Formula & Symmetry & Case & Method & Remark & Result \\
\hline
LaLuZrGa2 & I-4m2 & external pressure of 8 GPa & r2SCAN meta-GGA & - & volume 23 Å³/atom \\
EuVNiAs2 & I-4m2 & - & MACE-MPA-0 (machine-learned potential) & doubtful: it relaxed to a cell whose proportions differ from the given one's by over 8% & formation energy -0.7 eV/atom \\
ordered Sn0.5Ge0.2Si0.3 & Imm2 & under biaxial strain of -1.6% in the (100) plane & OFR2 & - & density of states within about 0.2 eV of the Fermi level 0.100 states/eV per atom \\
MnCr2S4 & P-1 & - & r2SCAN meta-GGA & doubtful & formation energy -1.1 eV/atom \\